BaAu2SnSe4 (I222) by r2SCAN and r2SCAN+rVV10 (remark: signs depend on the cell's orientation) => lattice-mediated part of the Pockels coefficient r41 2.97 pm/V, lattice-mediated part of the Pockels coefficient r52 2.16 pm/V, lattice-mediated part of the Pockels coefficient r63 0.30 pm/V
InNbO4 (indium niobate) (Pnc2) by r2SCAN meta-GGA (remark: signs depend on the cell's orientation) => lattice-mediated part of the Pockels coefficient r33 5.82 pm/V, lattice-mediated part of the Pockels coefficient r42 5.71 pm/V, lattice-mediated part of the Pockels coefficient r23 2.59 pm/V, lattice-mediated part of the Pockels coefficient r13 2.39 pm/V, lattice-mediated part of the Pockels coefficient r51 1.76 pm/V
wurtzite MgTe (P63mc) by r2SCAN and r2SCAN+rVV10 (remark: signs depend on the cell's orientation) => lattice-mediated part of the Pockels coefficient r33 0.83 pm/V, lattice-mediated part of the Pockels coefficient r51 -0.22 pm/V, lattice-mediated part of the Pockels coefficient r13 -0.27 pm/V
half-Heusler LiMgBi (F-43m) by r2SCAN and r2SCAN+rVV10 (remark: signs depend on the cell's orientation) => lattice-mediated part of the Pockels coefficient r41 0.63 pm/V
MgAgAs-type ErNiSb by r2SCAN meta-GGA (remark: signs depend on the cell's orientation) => lattice-mediated part of the Pockels coefficient r41 -0.72 pm/V
Sr2ZnAs2 (Cmc21) by r2SCAN and r2SCAN+rVV10 (remark: signs depend on the cell's orientation) => lattice-mediated part of the Pockels coefficient r42 -0.38 pm/V, lattice-mediated part of the Pockels coefficient r13 0.44 pm/V, lattice-mediated part of the Pockels coefficient r51 0.18 pm/V, lattice-mediated part of the Pockels coefficient r33 -1.33 pm/V, lattice-mediated part of the Pockels coefficient r23 0.87 pm/V
Y2MgS4 (Cmc21) by r2SCAN meta-GGA (remark: signs depend on the cell's orientation) => lattice-mediated part of the Pockels coefficient r13 -1.95 pm/V, lattice-mediated part of the Pockels coefficient r33 1.35 pm/V, lattice-mediated part of the Pockels coefficient r51 -0.28 pm/V, lattice-mediated part of the Pockels coefficient r42 0.23 pm/V, lattice-mediated part of the Pockels coefficient r23 -0.13 pm/V
Sr5(BO3)3Cl (C2221) by r2SCAN meta-GGA (remark: signs depend on the cell's orientation) => lattice-mediated part of the Pockels coefficient r41 0.01 pm/V, lattice-mediated part of the Pockels coefficient r52 -0.10 pm/V, lattice-mediated part of the Pockels coefficient r63 -0.17 pm/V